Computed values

According to RPBE, a Ga dangling bond (backed by three N) near the interface of Si3N4 on the polar faces of Al0.25Ga0.75N (0.6 Å into the Al0.25Ga0.75N from interface 1, the metal face, (0001), of Al0.25Ga0.75N against Si3N4, total charge 0, reaction: Ga-H + H′2 → Ga-H′ + HH′) (remark: one path at one site in one model; the bonds that change differ from those named; not checked against measurements) has an initial-state energy relative to the isolated neutral passivated site and gas-phase H₂ of 1.11 eV, an energy of the activated complex (ref. charge-neutral passivated site alone and free H₂) of 2.15 eV and a final-state energy relative to the isolated neutral passivated site and gas-phase H₂ of 1.11 eV. At the HISS level, a Si dangling bond (backed by three Si, a model of the Pb1 centre) near the interface of SiO2 on Si(001) (0.6 Å into the Si from interface 2, total charge 0, reaction: Si-H + H′2 → Si-H′ + HH′) (remark: one path at one site in one model; the same calculation in HSE06 missed its lab check) shows an initial-state energy relative to the isolated neutral passivated site and gas-phase H₂ of 0.35 eV, an energy of the activated complex (ref. charge-neutral passivated site alone and free H₂) of 3.08 eV and a final-state energy relative to the isolated neutral passivated site and gas-phase H₂ of 0.17 eV.